DFT results

HgZnSSe in R3m, (11-20) surface, 4.0 Å film by DFT-PBEsol → IP 5.77 eV
Al3B2P4As in Cm, (010) surface, 3.6 Å film by r2SCAN+D3(BJ) → IP 5.80 eV
Hf3Zr2Se10, sheet by DFT-HSE06 → IP 6.20 eV
HgZn₂S₃ in P3m1, no. 156, (11-20) surface, 9.7 Å slab by HISS → IP 6.76 eV